With PBE0-D3(BJ), we obtain for gaseous [CoCl2]2 (remark: a ground state's spin is unsure) an energy of the septet relative to the singlet of 3.3 kJ/mol.